Calculated properties

We ran LAK on r²SCAN geometries on a Ga atom (bonded to 4 O; 2.89 Å from the defect) at interstitial H (charge +1; as a hydroxyl; nearest metals Zn at 2.4 Å, Zn at 2.4 Å, Zn at 2.5 Å, Zn at 2.7 Å and In at 2.7 Å) in a-In–Ga–Zn–O with cation ratio In:Ga:Zn = 1:1:4 (remark: such values missed their lab check; a learned potential made the glass) and found that its quadrupole coupling C_Q of ⁷¹Ga is 12.5 MHz.